Computed values

According to DLPNO-CCSD(T)/CBS//B3LYP-D4 plus ωB97M-V/SMD solvation, the reaction of CH3C(O)OOH with GeHF2(GeH3) in water to give CH3COOH and GeHF2(OGeH3) (1 M undissociated species in pure water, implicit solvent only) (remark: checked against only a few measurements) has a ΔrG(25 °C) of -376.6 kJ mol⁻¹.
At the ωB97M-V/C-PCM//B3LYP-D4 level, the aq. reaction forming Si(OH)4 plus SiH3(CH2SiH3) from H2O plus Si(OH)3(CH(SiH3)2) (1 M undissociated species in pure water, implicit solvent only) (remark: checked against only a few measurements) shows a ΔrG(25 °C) of -95.3 kJ mol⁻¹.